Simulation summary

Crystal, Case, Functional, Remark, "Segregation energy at the most favorable site relative to the corresponding bulk NiAl site, negative if segregating [eV]"
Σ3 (112)[1-10] symmetric tilt grain boundary of CsCl-structured NiAl with substitutional Ta on Al sites, number of solute atoms per unit GB area = 1.24 nm⁻², RPBE, not checked against measurements, -0.06